Calculated properties

Crystal	Space group	Case	Method	Remark	Result	measured
Cs2HgGeSe4	I-42m	-	PBEsol	-	volume per atom 32 A^3/atom	-
Mg2CdZnO4	P3m1	-	PET-OMat-S (machine-learned potential)	-	arithmetic mean of the Voigt and Reuss shear moduli 38.14 GPa; aggregate Young's modulus Y (VRH) 102.5 GPa; second-order elastic constant C11 158.4 GPa; second-order elastic constant C12 80.20 GPa; second-order elastic constant C13 83.83 GPa; second-order elastic constant C33 172.2 GPa	-
AlSiO3	P-31m	-	r²SCAN+D3(BJ)-ATM	-	orientationally averaged effective hole mass (harmonic average) 0.899 mₑ; highest Gamma-point phonon wavenumber of the calculated cell 854.4 cm⁻¹	-
LaCu4In	F-43m	-1% biaxial strain in the (001) plane	PET-OMat-S (machine-learned potential)	-	volume per atom 17 A^3/atom	-
Mg2GeSe4	Fd-3m	-	r²SCAN+D3(BJ)-ATM	-	computed electronic band gap 0.0 eV	Mg2GeSe4 (orthorhombic, Pnma): band gap = 2.02 eV (single crystal)
ordered AlAs0.2Sb0.8	Cm	-	r2SCAN	-	ΔH_f -0.3 eV per atom	-
PbHfO3 (lead hafnate)	R3c	-	LDA	doubtful: it includes the strain energy of another functional's geometry	ΔH_f -2.9 eV per atom	-
MgCdZn2S4	P-42m	+1% biaxial strain in the (001) plane	LDA	-	computed minimum direct band gap 2.135 eV	-